Computed values

CsSi3O6(OH) (space group P212121)
functional: r2SCAN shifted to the HSE06 gap
lowest photon energy with direct absorption coefficient α_dir ≥ 1 μm⁻¹: 7.24 eV
calculated onset energy in excess of the band gap E_g: 0.60 eV
lowest photon energy with direct absorption coefficient α_dir ≥ 10 μm⁻¹: 8.79 eV
direct optical absorption coefficient α at λ = 589 nm: 0.00 per μm
photovoltaic efficiency limit of a 0.5 μm film from direct optical transitions: 0.0 %

C7H8N2 (space group I-4)
functional: r2SCAN+rVV10 shifted to the HSE06 gap
lowest photon energy with direct absorption coefficient α_dir ≥ 1 μm⁻¹: 4.64 eV
calculated onset energy in excess of the band gap E_g: 0.02 eV
lowest photon energy with direct absorption coefficient α_dir ≥ 10 μm⁻¹: 4.69 eV
direct optical absorption coefficient α at λ = 589 nm: 0.00 per μm
photovoltaic efficiency limit of a 0.5 μm film from direct optical transitions: 0.0 %

NiMn2Ti3(PO4)6 (space group R3)
functional: r2SCAN+U shifted to the HSE06 gap
lowest photon energy with direct absorption coefficient α_dir ≥ 1 μm⁻¹: 3.74 eV
calculated onset energy in excess of the band gap E_g: 0.17 eV
lowest photon energy with direct absorption coefficient α_dir ≥ 10 μm⁻¹: 4.35 eV
direct optical absorption coefficient α at λ = 589 nm: 0.00 per μm
photovoltaic efficiency limit of a 0.5 μm film from direct optical transitions: 0.5 %

YSiF7 (space group P21/c)
functional: r2SCAN shifted to the HSE06 gap
lowest photon energy with direct absorption coefficient α_dir ≥ 1 μm⁻¹: 10.28 eV
calculated onset energy in excess of the band gap E_g: 0.06 eV
lowest photon energy with direct absorption coefficient α_dir ≥ 10 μm⁻¹: 10.57 eV
direct optical absorption coefficient α at λ = 589 nm: 0.00 per μm
photovoltaic efficiency limit of a 0.5 μm film from direct optical transitions: 0.0 %

NH4V(NH3)O(PO4) (space group P21)
functional: r2SCAN+U+rVV10 shifted to the HSE06 gap
lowest photon energy with direct absorption coefficient α_dir ≥ 1 μm⁻¹: 4.29 eV
calculated onset energy in excess of the band gap E_g: 0.06 eV
lowest photon energy with direct absorption coefficient α_dir ≥ 10 μm⁻¹: 6.02 eV
direct optical absorption coefficient α at λ = 589 nm: 0.00 per μm
photovoltaic efficiency limit of a 0.5 μm film from direct optical transitions: 0.0 %

rubidium potassium terbium fluoride (Rb2KTbF6) (space group P21/c)
functional: r2SCAN shifted to the HSE06 gap
remark: 4f levels left out
lowest photon energy with direct absorption coefficient α_dir ≥ 1 μm⁻¹: 8.66 eV
calculated onset energy in excess of the band gap E_g: 0.07 eV
lowest photon energy with direct absorption coefficient α_dir ≥ 10 μm⁻¹: 9.53 eV
direct optical absorption coefficient α at λ = 589 nm: 0.00 per μm
photovoltaic efficiency limit of a 0.5 μm film from direct optical transitions: 0.0 %

Ba3WN4 (space group Pnma)
functional: r2SCAN shifted to the HSE06 gap
lowest photon energy with direct absorption coefficient α_dir ≥ 1 μm⁻¹: 3.40 eV
calculated onset energy in excess of the band gap E_g: 0.29 eV
lowest photon energy with direct absorption coefficient α_dir ≥ 10 μm⁻¹: 3.69 eV
direct optical absorption coefficient α at λ = 589 nm: 0.00 per μm
photovoltaic efficiency limit of a 0.5 μm film from direct optical transitions: 1.7 %

TlSnHF6 (space group P1)
functional: r2SCAN shifted to the HSE06 gap
lowest photon energy with direct absorption coefficient α_dir ≥ 1 μm⁻¹: 5.75 eV
calculated onset energy in excess of the band gap E_g: 0.25 eV
lowest photon energy with direct absorption coefficient α_dir ≥ 10 μm⁻¹: 6.01 eV
direct optical absorption coefficient α at λ = 589 nm: 0.00 per μm
photovoltaic efficiency limit of a 0.5 μm film from direct optical transitions: 0.0 %

Y2GeWO8 (space group I-4)
functional: r2SCAN shifted to the HSE06 gap
lowest photon energy with direct absorption coefficient α_dir ≥ 1 μm⁻¹: 4.83 eV
calculated onset energy in excess of the band gap E_g: 0.23 eV
lowest photon energy with direct absorption coefficient α_dir ≥ 10 μm⁻¹: 4.88 eV
direct optical absorption coefficient α at λ = 589 nm: 0.00 per μm
photovoltaic efficiency limit of a 0.5 μm film from direct optical transitions: 0.0 %

cobalt tantalum oxide (Co2Ta2O7) (space group C2/m)
functional: r2SCAN+U shifted to the HSE06 gap
lowest photon energy with direct absorption coefficient α_dir ≥ 1 μm⁻¹: 4.60 eV
calculated onset energy in excess of the band gap E_g: 0.34 eV
lowest photon energy with direct absorption coefficient α_dir ≥ 10 μm⁻¹: 5.12 eV
direct optical absorption coefficient α at λ = 589 nm: 0.00 per μm
photovoltaic efficiency limit of a 0.5 μm film from direct optical transitions: 0.0 %

C3H9In (space group R-3)
functional: r2SCAN+rVV10 shifted to the HSE06 gap
lowest photon energy with direct absorption coefficient α_dir ≥ 1 μm⁻¹: 5.17 eV
calculated onset energy in excess of the band gap E_g: 0.16 eV
lowest photon energy with direct absorption coefficient α_dir ≥ 10 μm⁻¹: 5.38 eV
direct optical absorption coefficient α at λ = 589 nm: 0.00 per μm
photovoltaic efficiency limit of a 0.5 μm film from direct optical transitions: 0.0 %

Na2TiSi4O11·2H2O (space group P21/c)
functional: r2SCAN shifted to the HSE06 gap
lowest photon energy with direct absorption coefficient α_dir ≥ 1 μm⁻¹: 5.27 eV
calculated onset energy in excess of the band gap E_g: 0.01 eV
lowest photon energy with direct absorption coefficient α_dir ≥ 10 μm⁻¹: 5.41 eV
direct optical absorption coefficient α at λ = 589 nm: 0.00 per μm
photovoltaic efficiency limit of a 0.5 μm film from direct optical transitions: 0.0 %